Simulation summary

compound & symmetry & case & functional & remark & result \\
\hline
Hf1 O2 & Pca2$_1$ & $\mathrm{N_{O}}$, oxygen site having 4 hafnium neighbours, mean distance 2.18 Å, excess of spin-up over spin-down worth 0 μB at charge +5 and 1 μB at charge +4, charge +5 relaxed to a metastable form & r2SCAN meta-GGA & it has rearranged away from the named sites; one charge is never the lowest (negative U); an unsure charge correction; one charge would lose its carrier to a band; a lower structure may be missing; from an extrapolated curve; such barriers missed their lab check, and real ones can be far lower & nonradiative hole capture barrier in the Marcus approximation, charge state +4 before capture 0.52 eV \\
2H-AlN & - & nearest-neighbor $\mathrm{Zn_{Al}}$–$\mathrm{V_{N}}$ pair, spin magnetic moments of 0 and 1 μB in charge states 0 and -1, respectively & HISS & such barriers missed their lab check, and real ones can be far lower & non-radiative electron-capture barrier by Marcus theory, starting from charge state 0 0.01 eV \\